Li3Zr6Cl11 (P-3m1)
functional: r2SCAN meta-GGA
density: 3.79 g/cm³
decomposition energy (negative if stable): 144 meV atom⁻¹
cohesive energy per atom: 4.34 eV per atom